First-principles data

According to r²SCAN+rVV10, MoInO4 (010) [Cmmm, no. 65] (10.2 Å film) has a largest local magnetic moment (spin contribution) of 0.674 μB.